- PdSnZr(1 0 1) slab (Pnma, No. 62): r2SCAN surface energy γ 1.47 J/m^2
- BaO3Zn2(1 1 2) slab (Immm, No. 71): r2SCAN surface energy γ 0.93 J/m^2
- FeIr5 (Cmmm), (131) surface: r2SCAN surface energy γ 2.43 J/m^2
- As16Be8Ge7Pt(1 0 2) slab (I-4, No. 82): r2SCAN surface energy γ 0.98 J/m^2